Computed values

compound, symmetry, case, theory, remark, result
orthorhombic Si2GeSn, Pmm2, biaxially strained by +2% in the (001) plane, PBE0, "doubtful: the step to a band edge, which was taken from another method's bands, may not hold here", theoretical minimum direct energy gap 1.524 eV
trigonal Sn2S3Se, P3m1, -, DFT (PBE), -, theoretical minimum direct energy gap 1.162 eV
trigonal PbSi2C2Sn, P3m1, -, DFT (PBEsol), -, DOS near E_F (about ±0.2 eV) 0.291 states/eV per atom
PdCr2RuP4, P-3m1, -2.4% biaxial strain in the (0001) plane, DFT (PBE), -, mean atomic volume 13.6 Å3/atom
moncheite (PtTe2), -, uniaxial strain ε = +2% along [0001], r2SCAN+D3(BJ), -, avg. transverse strain ε_T -0.282 %
CaHfAu2Sn4, P4/mmm, -, PET-OMAD-S (machine-learned potential), -, Hill shear modulus 25.50 GPa; Young's modulus (Voigt–Reuss–Hill average) 68.71 GPa; second-order elastic constant C11 99.66 GPa; second-order elastic constant C12 73.83 GPa; second-order elastic constant C13 54.90 GPa; second-order elastic constant C33 109.4 GPa
InAlSb2, P3m1, P3m1 order with 33% unlike pairs, DFT (PBEsol), -, mean atomic volume 31.9 Å3/atom
CrCuTe2, P4/mmm, -, DFT (PBE), -, spin polarization near the Fermi level 40.23 %; highest spin moment of any atom 3.412 Bohr magnetons